| Formula | Symmetry | System | Functional | Remark | Result |
|---|---|---|---|---|---|
| (010)-oriented orthorhombic Ta2O5 surface | Pmmn, #59 | 19.5 Å film | DFT-PBE | - | ionization potential 5.42 eV |
| InAl2BP4 | P3m1 | (11-20) surface, 9.4 Å film | DFT (LDA) | doubtful: it includes the strain energy of another functional's geometry | surface energy 0.51 J/m² |
| tetragonal MgCuAs | P4/nmm, #129 | neutral point defect Va_As, 24-atom cell, from the pure elements | DFT-PBEsol | doubtful: it includes the strain energy of another functional's geometry | defect formation energy 2.18 eV |
| NaY2CuS4 | Cmcm | - | r2SCAN+D3(BJ)-ATM | - | mean electron mass 0.74 electron masses |